According to PBEsol+SOC, Ir1 Rh1 Sc1 Si2 [I-4m2] has a phonon energy below which half of the resistivity at 77 K lies of 17 meV.